DFT results

| Formula | Symmetry | System | Theory | Remark | Axial ¹⁹³Ir hyperfine coupling b (A∥ = a + 2b) [MHz] |
|---|---|---|---|---|---|
| quartz (SiO$_{2}$) | P3$_{2}$21 | Ir in an interstitial position, charge +1, spin 1, about C2 symmetry, nucleus: Ir with 2 O at 2.08 Å, part of the defect and with the most spin | DD-PBE0 on HSE06 geometries | transition-metal guests' couplings missed their lab check; the orbital term is left out, and may be large; the isotropic part lacks core polarization | 4.30 |